DFT results

| Formula | Space group | Functional | Result |
|---|---|---|---|
| KScCrCl6 | C2/c | r²SCAN+U+rVV10 | nearest-neighbour bond length d(Cr–Cl) 2.40 Å; nearest-neighbour bond length d(Sc–Cl) 2.43 Å; nearest-neighbour bond length d(K–Cl) 3.07 Å |
| Ti6MoZn5 | Cmmm | DFT-r2SCAN | mean Bader basin volume V$_{Bader}$ of Ti 11.6 Å3; mean Bader basin volume V$_{Bader}$ of Mo 22.6 Å3; mean Bader basin volume V$_{Bader}$ of Zn 18.5 Å3 |
| Mo$_7$Sc$_6$ | R-3m, No. 166 | DFT-r2SCAN | average QTAIM charge of Sc 1.28 e; average QTAIM charge of Mo -1.10 e |
| Y2ScCu2 | P4/mbm | DFT-r2SCAN | electronic DOS at the Fermi energy 0.97 per eV per atom |
| CaHfO$_3$ (calcium hafnate) | Cmcm, No. 63 | DFT-r2SCAN | spin-orbit-corrected cohesive energy E$_{coh}$ 6.95 eV atom⁻¹ |
| PuLaN$_3$ | P-1, No. 2 | DFT-r2SCAN | nearest-neighbour bond length d(Pu–N) 1.92 Å; nearest-neighbour bond length d(La–N) 2.50 Å |
| PdBa$_2$ | P6$_3$mc, No. 186 | r²SCAN+rVV10 | L* 73; CIELAB red-green coordinate a* -3; b* 13; C*$_{ab}$ 14 |
| LaBa$_2$S$_3$ | P-3m1, No. 164 | r²SCAN+rVV10 | Ba-site V$_{zz}$ -3.61 ×10²¹ V/m²; η of the EFG at Ba 0.00; magnitude of e²qQ/h at the Ba site 20.6 MHz; position of the highest-frequency peak in the barium NQR spectrum 10.3 MHz; La-site V$_{zz}$ 3.77 ×10²¹ V/m²; η of the EFG at La 0.00 |